{"formula": "Sn₄Ge₄Se₇S₅", "sg": "P1, triclinic", "xc": "r²SCAN", "remark": "doubtful: it includes the strain energy of another functional's geometry", "formation energy referenced to the P21/c phases of SnGeSe₃ and SnGeS₃ [meV atom⁻¹]": 5.060}
{"formula": "Sn₂Ge₂SeS₅", "sg": "P2₁, monoclinic", "xc": "LDA", "remark": "doubtful: it includes the strain energy of another functional's geometry", "formation energy referenced to the P21/c phases of SnGeSe₃ and SnGeS₃ [meV atom⁻¹]": 6.932}